Computed values

the reaction Ru(EtCp)(dmpd)* → Ru(CH3C(CH)CHC(CH2)CH3)(EtCp)* + H* on Ru(0001) precovered with 7.5 NH per nm², 1.59 nm² cell, dmpd: 2,4-dimethylpentadienyl
functional: harmonic transition-state theory on optB88-vdW//rev-vdW-DF2
remark: the same calculation in rev-vdW-DF2 missed its lab check on clean surfaces' barriers; any barrier to entering the layer is left out; may be too fast, as any rise to the separated fragments isn't counted
log10 of the reactive sticking coefficient at 300 °C, neglecting site blocking by the layer: -2.1

one Na atom on a perfect, vacancy-free 1T-HfSe2 ML sheet (freestanding)
functional: RPBE on r2SCAN+rVV10 geometries
remark: the same calculation in r2SCAN+rVV10 missed its lab check; may not be converged
ETS − E_free atom for penetration through the sheet: 2.11 eV

aqueous reaction H3PO4 + Si(OH)2(NHSiH3)(OP(O)(OH)2) → SiH3(NH2) + Si(OH)2(OP(O)(OH)2)2, solutes in molecular (undissociated) form, 1 M in pure water, implicit solvation only
functional: r2SCAN-D4/SMD//B3LYP-D4
remark: checked against only a few measurements
ΔG_rxn at 25 °C: -48.9 kJ/mol

wurtzite aluminium nitride in P6_3mc, Si_N defect, q = +2, S = 3/2, approximately C_3v symmetry
functional: PBEsol on HSE06 geometries
remark: such values missed their lab check; not corrected for spin contamination; values under 150 MHz may be the supercell's
ZFS parameter D (spin-spin only): -51 MHz
magnitude of the transverse zero-field splitting from dipolar spin-spin coupling alone: 0.00 MHz

hydrogenation of hfac* by CH3CH2OH* to hfacH* and CH3CH2O* on Ir(111), Hhfac: hexafluoroacetylacetone (enol), hfac: hexafluoroacetylacetonate
functional: harmonic transition-state theory on RPBE//rev-vdW-DF2
remark: a lower minimum lies just before the saddle
common logarithm of the rate constant of the forward reaction in s⁻¹ per site, at 200 °C and unit coverages: 9.9
common logarithm of the rate constant of the forward reaction in s⁻¹ per site, at 300 °C and unit coverages: 10.4
common logarithm of the rate constant of the forward reaction in s⁻¹ per site, at 400 °C and unit coverages: 10.7

one Zn atom on free-standing monolayer h-BN with a V_B + 3 O complex (single B vacancy, 3 rim atoms replaced by O), relaxed adsorption geometry
functional: r2SCAN+rVV10
remark: this method missed its lab check
absolute out-of-plane displacement from the sheet mid-plane: 2.79 Å

beta-gallia, (N_O–V_Ga) defect complex, charge +3, spin 1/2, on the Ga site with 4 O at a mean 1.84 Å and the O site with 3 Ga at a mean 1.91 Å, about Cs symmetry, nucleus: Ga with 5 O at 1.89 to 2.05 Å, 3.52 Å from the atom with the most spin, mean of 2 alike
functional: DFT-HSE06
remark: the isotropic part lacks core polarization
smallest-magnitude principal value of the ⁶⁹Ga hyperfine tensor: 5.98 MHz
intermediate-magnitude principal value of the ⁶⁹Ga hyperfine tensor: 6.43 MHz
⁶⁹Ga principal hyperfine coupling constant (largest in magnitude): 10.4 MHz

ring-C6 adsorbed on Al-terminated RuAl(100), ring-C6: a ring of bare carbon atoms
functional: rev-vdW-DF2
remark: this method missed its lab check
E_f (vs. CH4(g), H2(g)): 13.06 eV

gaseous PhCHO⁻, doublet, anion of: benzaldehyde
functional: ωB97X-D3(BJ)
highest Hirshfeld spin population on one CH group: 0.22
Hirshfeld spin on the C not bound to H: 0.10

surface reaction SiI2* → SiI* + I* on the Si-terminated PtSi(011) surface (axes b < a < c)
functional: r2SCAN+rVV10//rev-vdW-DF2
remark: the same calculation in rev-vdW-DF2 missed its lab check
ETS − EIS, with the adsorbed reactant as initial state: 0.03 eV
saddle-point energy with respect to the gaseous reactant: -2.58 eV

Co(0001) (bare) versus SiOCH, represented by methylated amorphous SiO2 with 2.8 Si–CH3 and 1.4 OH per nm², initial uptake of bis(ethylcyclopentadienyl)ruthenium after the inhibitor (dimethylamino)trimethylsilane (100 Pa; a layer with a one-molecule gap in each cell wherever it stays, which leaves SiOCH with none), under 10 Pa of precursor
functional: transition-state theory on optB88-vdW//r2SCAN+rVV10 (no better than guessing on published processes)
remark: r2SCAN+rVV10 missed its lab check on sticking probabilities; first steps on ideal surfaces, not a film's selectivity; one patch of a glass that a learned potential made; the slab may have a lower form; this approach missed its lab check on selectivity; uptake on Co(0001) is rough; uptake on SiOCH may be too high
log10 of the Co(0001)/SiOCH uptake rate ratio at 250 °C: 14.1
log10 of the Co(0001)/SiOCH uptake rate ratio at 350 °C: 11.1

gas-phase reaction AlCl2(NH2) → AlCl2 + NH2
functional: a collision-limit estimate on r2SCAN-D4//PBE0-D3(BJ)
remark: not checked against measurements
log10 of the upper limit to the high-pressure-limit rate constant (s⁻¹) at 200 °C: -28.4
log10 of the upper limit to the high-pressure-limit rate constant (s⁻¹) at 300 °C: -20.3
log10 of the upper limit to the high-pressure-limit rate constant (s⁻¹) at 400 °C: -14.6

Pca2_1 HfO2 (011) slab in vacuum (12 cation layers), bulk P ∥ c, clean slab
functional: r2SCAN+rVV10
remark: not checked against measurements; it may have no barrier to the lower form; only metastable; the k-mesh can miss a band edge
ionization energy I at the face with positive polarization charge: 3.28 eV
VBM depth below the vacuum level of the negative polar face: 6.31 eV
χ (P⁺ surface): 1.71 eV
EA of the negatively polarized surface: 4.74 eV
computed electronic band gap (counting any surface states): 1.57 eV

the gas-phase reaction Si(CH3)3(NHSi(CH3)3) + Si(OH)(OSiH3)3 → Si(CH3)3(OSi(OSiH3)3) + Si(CH3)3(NH2), second reactant: a molecular model of a lone silanol; surface modeled: silica
functional: ωB97M-V//ωB97X-D3(BJ)
Eckart tunneling correction factor for the highest transition state at 100 °C: 1
Eckart tunneling correction factor for the highest transition state at 200 °C: 1
Eckart tunneling correction factor for the highest transition state at 300 °C: 1
Eckart tunneling correction factor for the highest transition state at 400 °C: 1

aqueous species Ru(NH2OH)(OH)(H2O)4⁺, octahedral, singlet, ligand bound by 1 amine N, protonated at O on N; ligand, in any protonation state: hydroxylamine
functional: ωB97M-V/SMD//B3LYP-D4 with 12 explicit outer waters
total IAO charge on the outer water molecules: 0.19 e

rhombohedral barium titanium oxide, Cl_i defect
functional: DD-RSH-CAM
remark: a lower state may be missing; the guest may have taken a host atom's site; this method missed its lab check
(+/-) transition level above the valence band: 3.50 eV
(+/-) transition level below the conduction band: 1.80 eV